DFT results

* YGe3 [Cmcm, #63]: r2SCAN net magnetic moment μ 0.00 μ_B/atom
* FeCuF6 [R-3, #148]: r²SCAN+U heat of formation -2.16 eV atom⁻¹
* Re3S2Br5 [P-1, #2], spin-paired calculation: PBE atomic volume 35.6 Å³ per atom
* Ni8Mn2MgSc [P-4m2, #115]: r2SCAN atomic volume 12.6 Å³ per atom